## precursor complex in the gas-phase ligand metathesis of InCl3 with SiH3N(CH3)2 yielding In(N(CH3)2)Cl2 and SiH3Cl, spin singlet
ωB97X-D3(BJ) results
Si-Cl distance (bond that the reaction forms): 3.86 Å
Si-Cl Mayer bond order (bond that the reaction forms): 0.00